Compound; Symmetry; Theory; Hydrogenic donor binding energy [meV]; Effective Bohr radius of a hydrogenic donor [angstrom]; ε_static (point-charge screening)
orthorhombic LaScO₃; -; r2SCAN; 39.57; 6.0; 30.0
rhombohedral CaPbTe₂; R3̄m, no. 166; r2SCAN+rVV10; 6.1; 42.0; 27.5
Mg3ZnSe4; I-42m; r2SCAN; 56.0; 17.6; 7.3
Zn5TeS4; I-4m2; r2SCAN+rVV10; 32.7; 24.2; 9.0